Q: What does WC give for H4CrO2Cl2 in C2/m (spin-parallel state)?
A: The magnetic moment is 0.44 μB per atom.

Q: What does GGA-PBEsol give for MnFeZrGe2 in I-4m2?
A: The lattice constant a is 3.745 Å, the lattice constant c is 10.54 Å, the density is 7.807 g/cm³, the mean distance to the nearest neighbour is 2.464 Å, the shortest distance from Fe to its first shell of neighbours is 2.352 Å and the longest distance from Fe to its first shell of neighbours is 2.648 Å.

Q: What does BEEF-vdW give for Tl3WO3F3 in R3 (at 2 GPa)?
A: The calculated smallest direct gap is 3.710 eV.

Task: estimate the MACE-MPA-0 (machine-learned potential) result for Al4PAs3 in Amm2.
Answer: formation energy -0.52 eV per atom

Task: estimate the GGA-PBEsol result for SbGa3P2As2 in R3m.
Answer: formation energy -0.10 eV per atom

Task: estimate the WC result for YLuC3N6 in R3 (remark: doubtful: it includes the strain energy of another functional's geometry).
Answer: formation energy -0.79 eV per atom

Q: What does SevenNet-l3i5 (machine-learned potential) give for MnFeCo2Pd6 in P21/m?
A: The volume is 14.1 Å³ per atom.

Task: estimate the r²SCAN+SOC result for In2GaBN4 in I-42m.
Answer: volume 11.5 Å³ per atom

Q: What does r2SCAN meta-GGA give for CdFeC2O6 in R-3 (no spin)?
A: The lattice constant a is 4.710 Å, the lattice constant c is 15.30 Å, the density is 4.886 g/cm³ and the mean distance to the nearest neighbour is 1.460 Å.

Q: What does r2SCAN meta-GGA give for Cd5ZnS3Se3 in P3m1?
A: The volume is 26.1 Å³ per atom.

Task: estimate the SevenNet-0 (machine-learned potential) result for HfZrMo6N8 in Fmmm.
Answer: volume 10.7 Å³ per atom

Q: What does SevenNet-0 (machine-learned potential) give for Ca2HfTiO6 in I4/m (uniaxially strained by +2.4% along [100], zero transverse strain)?
A: The energy relative to the unstrained cell is 5.265 meV/atom and the uniaxial stress, positive in tension is 5.646 GPa.

Task: estimate the vdW-DF-cx result for Cd4SSe2Te in Amm2 (2 GPa).
Answer: calculated band gap 0.26 eV

Task: estimate the r2SCAN meta-GGA result for In6Al2N3As5 in R3m.
Answer: calculated band gap 0.00 eV

Task: estimate the r2SCAN meta-GGA result for Sr2AuO2I in R-3m (cell parameters taken from Ba2AuO2I).
Answer: elastic constant C33 50.59 GPa, elastic constant C44 10.03 GPa, Poisson's ratio (Hill average) 0.234, longitudinal speed of sound in a polycrystal 2.883 km/s, transverse speed of sound in a polycrystal 1.700 km/s and elastic Debye temperature 182.9 K

Q: What does GGA-PBEsol give for InGaAl3Sb5 in Cm (under biaxial strain of +0.8% in the (001) plane)?
A: The calculated smallest direct gap is 0.608 eV.